1. RhIn2 (Fm-3m, #225), (111) slab, 10.9 Å thick film: r²SCAN mean nearest-neighbour (NN) spacing 2.716 Å, geometric slab thickness excluding atomic radii 8.920 Å, minimum atomic pair distance r_min 2.712 Å